vdW-DF-cx run on MgAsP (Pna2₁) (remark: doubtful: it includes the strain energy of another functional's geometry) finished: mixing energy relative to MgP₂ and MgAs₂ in the Pna21 structure = 28.98 meV per atom
HSE06 run on Mg₄As₇P (P1) finished: mixing energy relative to MgP₂ and MgAs₂ in the Pna21 structure = 7.357 meV per atom